Simulation summary

Calculations on Sc3NiC4 (scandium nickel carbide) in Immm (r2SCAN structure, axes a < b < c) with HSE06 + Boltzmann transport with a constant mean free path (remark: not checked against measurements) yield a relative resistivity change in a transverse magnetic field (orbital effect, averaged over three axes, B times mean free path of 100 T nm) of 1.7 %, a relative resistivity change in a transverse magnetic field (orbital effect, averaged over three axes, B times mean free path of 1000 T nm) of 73 %, a longitudinal Lorentz-force magnetoresistance Δρ/ρ0 (three-axis mean, B × mean free path = 100 T nm) of 0.44 % and a longitudinal Lorentz-force magnetoresistance Δρ/ρ0 (three-axis mean, B × mean free path = 1000 T nm) of 10 %.

Calculations on ScIr3B (scandium iridium boride) in Pm-3m (r2SCAN structure) with r²SCAN + Boltzmann transport with a constant mean free path (remark: not checked against measurements) yield a relative resistivity change in a transverse magnetic field (orbital effect, averaged over three axes, B times mean free path of 100 T nm) of 0.38 %, a relative resistivity change in a transverse magnetic field (orbital effect, averaged over three axes, B times mean free path of 1000 T nm) of 21 %, a longitudinal Lorentz-force magnetoresistance Δρ/ρ0 (three-axis mean, B × mean free path = 100 T nm) of 0.33 % and a longitudinal Lorentz-force magnetoresistance Δρ/ρ0 (three-axis mean, B × mean free path = 1000 T nm) of 18 %.

With HSE06 + Boltzmann transport with a constant mean free path, we obtain for β-Pd3Mg in Pm-3m (r2SCAN structure) (remark: not checked against measurements) a relative resistivity change in a transverse magnetic field (orbital effect, averaged over three axes, B times mean free path of 100 T nm) of 2.1 %, a relative resistivity change in a transverse magnetic field (orbital effect, averaged over three axes, B times mean free path of 1000 T nm) of 46 %, a longitudinal Lorentz-force magnetoresistance Δρ/ρ0 (three-axis mean, B × mean free path = 100 T nm) of 0.56 % and a longitudinal Lorentz-force magnetoresistance Δρ/ρ0 (three-axis mean, B × mean free path = 1000 T nm) of 7.3 %.

Calculations on Sc3SnB in Pm-3m (r2SCAN structure) with r²SCAN + spin-orbit coupling + Boltzmann transport with a constant mean free path (remark: not checked against measurements) yield a relative resistivity change in a transverse magnetic field (orbital effect, averaged over three axes, B times mean free path of 100 T nm) of 7.6 %, a relative resistivity change in a transverse magnetic field (orbital effect, averaged over three axes, B times mean free path of 1000 T nm) of 160 %, a longitudinal Lorentz-force magnetoresistance Δρ/ρ0 (three-axis mean, B × mean free path = 100 T nm) of 4.3 % and a longitudinal Lorentz-force magnetoresistance Δρ/ρ0 (three-axis mean, B × mean free path = 1000 T nm) of 44 %.

Calculations on La3AlC (lanthanum aluminum carbide) in Pm-3m (r2SCAN structure) with r²SCAN + spin-orbit coupling + Boltzmann transport with a constant mean free path (remark: not checked against measurements) yield a relative resistivity change in a transverse magnetic field (orbital effect, averaged over three axes, B times mean free path of 100 T nm) of 3.4 %, a relative resistivity change in a transverse magnetic field (orbital effect, averaged over three axes, B times mean free path of 1000 T nm) of 79 %, a longitudinal Lorentz-force magnetoresistance Δρ/ρ0 (three-axis mean, B × mean free path = 100 T nm) of 1.6 % and a longitudinal Lorentz-force magnetoresistance Δρ/ρ0 (three-axis mean, B × mean free path = 1000 T nm) of 18 %.

Calculations on Cs2Cu5Se4 (cesium copper selenide) in Cmcm (r2SCAN structure, axes a < c < b) with HSE06 + Boltzmann transport with a constant mean free path (remark: not checked against measurements) yield a relative resistivity change in a transverse magnetic field (orbital effect, averaged over three axes, B times mean free path of 100 T nm) of 1.8 %, a relative resistivity change in a transverse magnetic field (orbital effect, averaged over three axes, B times mean free path of 1000 T nm) of 57 %, a longitudinal Lorentz-force magnetoresistance Δρ/ρ0 (three-axis mean, B × mean free path = 100 T nm) of 0.66 % and a longitudinal Lorentz-force magnetoresistance Δρ/ρ0 (three-axis mean, B × mean free path = 1000 T nm) of 5.1 %.

Calculations on Pt5AlP (platinum aluminum phosphide) in P4/mmm (r2SCAN structure) with HSE06 + Boltzmann transport with a constant mean free path (remark: not checked against measurements) yield a relative resistivity change in a transverse magnetic field (orbital effect, averaged over three axes, B times mean free path of 100 T nm) of 1.1 %, a relative resistivity change in a transverse magnetic field (orbital effect, averaged over three axes, B times mean free path of 1000 T nm) of 40 %, a longitudinal Lorentz-force magnetoresistance Δρ/ρ0 (three-axis mean, B × mean free path = 100 T nm) of 0.25 % and a longitudinal Lorentz-force magnetoresistance Δρ/ρ0 (three-axis mean, B × mean free path = 1000 T nm) of 9.7 %.

With r²SCAN + Boltzmann transport with a constant mean free path, we obtain for Pd5HgAs in P4/mmm (r2SCAN structure) (remark: not checked against measurements) a relative resistivity change in a transverse magnetic field (orbital effect, averaged over three axes, B times mean free path of 100 T nm) of 1.8 %, a relative resistivity change in a transverse magnetic field (orbital effect, averaged over three axes, B times mean free path of 1000 T nm) of 44 %, a longitudinal Lorentz-force magnetoresistance Δρ/ρ0 (three-axis mean, B × mean free path = 100 T nm) of 0.80 % and a longitudinal Lorentz-force magnetoresistance Δρ/ρ0 (three-axis mean, B × mean free path = 1000 T nm) of 18 %.

With r²SCAN + Boltzmann transport with a constant mean free path, we obtain for Ca5Hg3 in I4/mcm (r2SCAN structure) (remark: not checked against measurements) a relative resistivity change in a transverse magnetic field (orbital effect, averaged over three axes, B times mean free path of 100 T nm) of 7.8 %, a relative resistivity change in a transverse magnetic field (orbital effect, averaged over three axes, B times mean free path of 1000 T nm) of 120 %, a longitudinal Lorentz-force magnetoresistance Δρ/ρ0 (three-axis mean, B × mean free path = 100 T nm) of 3.4 % and a longitudinal Lorentz-force magnetoresistance Δρ/ρ0 (three-axis mean, B × mean free path = 1000 T nm) of 33 %.

With r²SCAN + Boltzmann transport with a constant mean free path, we obtain for CaRh2P2 (calcium rhodium phosphide) in I4/mmm (r2SCAN structure) (remark: not checked against measurements) a relative resistivity change in a transverse magnetic field (orbital effect, averaged over three axes, B times mean free path of 100 T nm) of 1.9 %, a relative resistivity change in a transverse magnetic field (orbital effect, averaged over three axes, B times mean free path of 1000 T nm) of 62 %, a longitudinal Lorentz-force magnetoresistance Δρ/ρ0 (three-axis mean, B × mean free path = 100 T nm) of 0.79 % and a longitudinal Lorentz-force magnetoresistance Δρ/ρ0 (three-axis mean, B × mean free path = 1000 T nm) of 15 %.

Calculations on intermetallic PdAl in P2_13 (r2SCAN structure) with r²SCAN + Boltzmann transport with a constant mean free path (remark: not checked against measurements) yield a relative resistivity change in a transverse magnetic field (orbital effect, averaged over three axes, B times mean free path of 100 T nm) of 1.7 %, a relative resistivity change in a transverse magnetic field (orbital effect, averaged over three axes, B times mean free path of 1000 T nm) of 64 %, a longitudinal Lorentz-force magnetoresistance Δρ/ρ0 (three-axis mean, B × mean free path = 100 T nm) of 0.62 % and a longitudinal Lorentz-force magnetoresistance Δρ/ρ0 (three-axis mean, B × mean free path = 1000 T nm) of 15 %.

With PBEsol + Boltzmann transport with a constant mean free path, we obtain for MAX-phase niobium gallium carbide (r2SCAN structure) (remark: not checked against measurements) a relative resistivity change in a transverse magnetic field (orbital effect, averaged over three axes, B times mean free path of 100 T nm) of 1.0 %, a relative resistivity change in a transverse magnetic field (orbital effect, averaged over three axes, B times mean free path of 1000 T nm) of 25 %, a longitudinal Lorentz-force magnetoresistance Δρ/ρ0 (three-axis mean, B × mean free path = 100 T nm) of 0.54 % and a longitudinal Lorentz-force magnetoresistance Δρ/ρ0 (three-axis mean, B × mean free path = 1000 T nm) of 12 %.

With PBEsol + Boltzmann transport with a constant mean free path, we obtain for ThSi2-type yttrium disilicide in I4_1/amd (r2SCAN structure) (remark: not checked against measurements) a relative resistivity change in a transverse magnetic field (orbital effect, averaged over three axes, B times mean free path of 100 T nm) of 1.9 %, a relative resistivity change in a transverse magnetic field (orbital effect, averaged over three axes, B times mean free path of 1000 T nm) of 66 %, a longitudinal Lorentz-force magnetoresistance Δρ/ρ0 (three-axis mean, B × mean free path = 100 T nm) of 1.3 % and a longitudinal Lorentz-force magnetoresistance Δρ/ρ0 (three-axis mean, B × mean free path = 1000 T nm) of 28 %.

With r²SCAN + spin-orbit coupling + Boltzmann transport with a constant mean free path, we obtain for CaAu2Si2 in I4/mmm (r2SCAN structure) (remark: not checked against measurements) a relative resistivity change in a transverse magnetic field (orbital effect, averaged over three axes, B times mean free path of 100 T nm) of 0.40 %, a relative resistivity change in a transverse magnetic field (orbital effect, averaged over three axes, B times mean free path of 1000 T nm) of 18 %, a longitudinal Lorentz-force magnetoresistance Δρ/ρ0 (three-axis mean, B × mean free path = 100 T nm) of 0.19 % and a longitudinal Lorentz-force magnetoresistance Δρ/ρ0 (three-axis mean, B × mean free path = 1000 T nm) of 10 %.

Calculations on Pt5ZnAs (platinum zinc arsenide) in P4/mmm (r2SCAN structure) with LAK + Boltzmann transport with a constant mean free path (remark: not checked against measurements) yield a relative resistivity change in a transverse magnetic field (orbital effect, averaged over three axes, B times mean free path of 100 T nm) of 1.6 %, a relative resistivity change in a transverse magnetic field (orbital effect, averaged over three axes, B times mean free path of 1000 T nm) of 36 %, a longitudinal Lorentz-force magnetoresistance Δρ/ρ0 (three-axis mean, B × mean free path = 100 T nm) of 0.60 % and a longitudinal Lorentz-force magnetoresistance Δρ/ρ0 (three-axis mean, B × mean free path = 1000 T nm) of 13 %.

Calculations on SrAs3 (strontium triarsenide) in C2/m (r2SCAN structure, axes c < b < a) with LAK + Boltzmann transport with a constant mean free path (remark: not checked against measurements; without dispersion, so weakly bound layers or chains may lie too far apart; its Fermi surface is small, so slight doping could change this greatly) yield a relative resistivity change in a transverse magnetic field (orbital effect, averaged over three axes, B times mean free path of 100 T nm) of 13 %, a relative resistivity change in a transverse magnetic field (orbital effect, averaged over three axes, B times mean free path of 1000 T nm) of 440 %, a longitudinal Lorentz-force magnetoresistance Δρ/ρ0 (three-axis mean, B × mean free path = 100 T nm) of 3.9 % and a longitudinal Lorentz-force magnetoresistance Δρ/ρ0 (three-axis mean, B × mean free path = 1000 T nm) of 19 %.

With HSE06 + Boltzmann transport with a constant mean free path, we obtain for RhGe4 (rhodium germanide) in P3_121 (r2SCAN structure) (remark: not checked against measurements) a relative resistivity change in a transverse magnetic field (orbital effect, averaged over three axes, B times mean free path of 100 T nm) of 2.2 %, a relative resistivity change in a transverse magnetic field (orbital effect, averaged over three axes, B times mean free path of 1000 T nm) of 83 %, a longitudinal Lorentz-force magnetoresistance Δρ/ρ0 (three-axis mean, B × mean free path = 100 T nm) of 1.4 % and a longitudinal Lorentz-force magnetoresistance Δρ/ρ0 (three-axis mean, B × mean free path = 1000 T nm) of 47 %.

Calculations on Lu3Cu4Ge4 (lutetium copper germanide) in Immm (r2SCAN structure, axes a < b < c) with HSE06 + Boltzmann transport with a constant mean free path (remark: not checked against measurements) yield a relative resistivity change in a transverse magnetic field (orbital effect, averaged over three axes, B times mean free path of 100 T nm) of 1.5 %, a relative resistivity change in a transverse magnetic field (orbital effect, averaged over three axes, B times mean free path of 1000 T nm) of 36 %, a longitudinal Lorentz-force magnetoresistance Δρ/ρ0 (three-axis mean, B × mean free path = 100 T nm) of 0.45 % and a longitudinal Lorentz-force magnetoresistance Δρ/ρ0 (three-axis mean, B × mean free path = 1000 T nm) of 7.8 %.

With r²SCAN + spin-orbit coupling + Boltzmann transport with a constant mean free path, we obtain for hafnium tin carbide MAX phase (r2SCAN structure) (remark: not checked against measurements) a relative resistivity change in a transverse magnetic field (orbital effect, averaged over three axes, B times mean free path of 100 T nm) of 1.6 %, a relative resistivity change in a transverse magnetic field (orbital effect, averaged over three axes, B times mean free path of 1000 T nm) of 46 %, a longitudinal Lorentz-force magnetoresistance Δρ/ρ0 (three-axis mean, B × mean free path = 100 T nm) of 0.23 % and a longitudinal Lorentz-force magnetoresistance Δρ/ρ0 (three-axis mean, B × mean free path = 1000 T nm) of 5.5 %.

With r²SCAN + spin-orbit coupling + Boltzmann transport with a constant mean free path, we obtain for intermetallic LaAu in Pnma (r2SCAN structure, axes b < c < a) (remark: not checked against measurements) a relative resistivity change in a transverse magnetic field (orbital effect, averaged over three axes, B times mean free path of 100 T nm) of 4.4 %, a relative resistivity change in a transverse magnetic field (orbital effect, averaged over three axes, B times mean free path of 1000 T nm) of 120 %, a longitudinal Lorentz-force magnetoresistance Δρ/ρ0 (three-axis mean, B × mean free path = 100 T nm) of 1.6 % and a longitudinal Lorentz-force magnetoresistance Δρ/ρ0 (three-axis mean, B × mean free path = 1000 T nm) of 27 %.

Calculations on RhAs in Pnma (r2SCAN structure, axes b < a < c) with LAK + Boltzmann transport with a constant mean free path (remark: not checked against measurements) yield a relative resistivity change in a transverse magnetic field (orbital effect, averaged over three axes, B times mean free path of 100 T nm) of 1.6 %, a relative resistivity change in a transverse magnetic field (orbital effect, averaged over three axes, B times mean free path of 1000 T nm) of 46 %, a longitudinal Lorentz-force magnetoresistance Δρ/ρ0 (three-axis mean, B × mean free path = 100 T nm) of 0.78 % and a longitudinal Lorentz-force magnetoresistance Δρ/ρ0 (three-axis mean, B × mean free path = 1000 T nm) of 17 %.

Calculations on intermetallic RhBi3 in Pnma (r2SCAN structure, axes b < a < c) with HSE06 + Boltzmann transport with a constant mean free path (remark: not checked against measurements; without dispersion, so weakly bound layers or chains may lie too far apart) yield a relative resistivity change in a transverse magnetic field (orbital effect, averaged over three axes, B times mean free path of 100 T nm) of 2.2 %, a relative resistivity change in a transverse magnetic field (orbital effect, averaged over three axes, B times mean free path of 1000 T nm) of 57 %, a longitudinal Lorentz-force magnetoresistance Δρ/ρ0 (three-axis mean, B × mean free path = 100 T nm) of 0.93 % and a longitudinal Lorentz-force magnetoresistance Δρ/ρ0 (three-axis mean, B × mean free path = 1000 T nm) of 21 %.

Calculations on intermetallic La3MgBi5 in P6_3/mcm (r2SCAN structure) with PBEsol + Boltzmann transport with a constant mean free path (remark: not checked against measurements; without dispersion, so weakly bound layers or chains may lie too far apart) yield a relative resistivity change in a transverse magnetic field (orbital effect, averaged over three axes, B times mean free path of 100 T nm) of 6.6 %, a relative resistivity change in a transverse magnetic field (orbital effect, averaged over three axes, B times mean free path of 1000 T nm) of 100 %, a longitudinal Lorentz-force magnetoresistance Δρ/ρ0 (three-axis mean, B × mean free path = 100 T nm) of 2.7 % and a longitudinal Lorentz-force magnetoresistance Δρ/ρ0 (three-axis mean, B × mean free path = 1000 T nm) of 28 %.

With LAK + Boltzmann transport with a constant mean free path, we obtain for Ga in Cmce (r2SCAN structure, axes a < c < b) (remark: not checked against measurements) a relative resistivity change in a transverse magnetic field (orbital effect, averaged over three axes, B times mean free path of 100 T nm) of 4.2 %, a relative resistivity change in a transverse magnetic field (orbital effect, averaged over three axes, B times mean free path of 1000 T nm) of 72 %, a longitudinal Lorentz-force magnetoresistance Δρ/ρ0 (three-axis mean, B × mean free path = 100 T nm) of 1.6 % and a longitudinal Lorentz-force magnetoresistance Δρ/ρ0 (three-axis mean, B × mean free path = 1000 T nm) of 28 %.